compound  space group  system  theory  remark  top zone-centre optical mode [cm^-1]
Li5PO  P4/mmm  -  PBEsol  without LO-TO splitting  584
Cu2MgSiS4  I-42m  biaxial ε_∥ = +1.5%, (001) plane  r²SCAN+D3(BJ)  without LO-TO splitting  503
Cd4Zn2Se2Te3S  P1  +2% biaxial strain in the (100) plane  HSE06  without LO-TO splitting  261
Tl2LaKI6  R3  -  WC  without LO-TO splitting  132